Computed values

Task: estimate the DFT (r2SCAN) result for a TaNbIn(100) slab (I4mm) (3.5 Å film).
Answer: E_surf 2.16 J/m2

Task: estimate the SCAN+rVV10 result for an ordered Mg0.5Cd0.5S(010) slab (Pmmn) (15.9 Å film) (remark: doubtful: it includes the strain energy of another functional's geometry).
Answer: E_surf 0.57 J/m2

Q: What does SevenNet-l3i5 (machine-learned potential) give for the (100) surface of La2Mn2O3Se2 (I4/mmm) (6.0 Å film) (remark: not the ground state)?
A: The E_surf is 0.74 J/m2.

Task: estimate the r2SCAN+SOC result for the (001) surface of TaV5W6 (Immm) (19.6 Å film) (remark: doubtful: it includes the strain energy of another functional's geometry).
Answer: E_surf 3.20 J/m2